PBE+rVV10L gives Ge2SbGaTe5 (P3m1, trigonal) ((0001) in-plane biaxial strain of +2%) a strain-induced change in total energy of 4.323 meV/atom and an average in-plane normal stress (+ tensile, − compressive) of 1.239 GPa.
rev-vdW-DF2 gives WMoS2Se2 (P-6m2, hexagonal) ((0001) in-plane biaxial strain of -1%) a strain-induced change in total energy of 3.049 meV/atom and an average in-plane normal stress (+ tensile, − compressive) of -2.558 GPa.
MACE-MPA-0 (machine-learned potential) gives HfV2H4 (I41/a) (+2% biaxial strain in the (100) plane) a strain-induced change in total energy of 5.217 meV/atom and an average in-plane normal stress (+ tensile, − compressive) of 4.971 GPa.
r²SCAN predicts that cuprous aluminum tetrachloride (P2/m, monoclinic) ([100] axis strained uniaxially by +1.2%) (remark: doubtful: it includes the strain energy of another functional's geometry) has a strain-induced change in total energy of -1.128 meV/atom.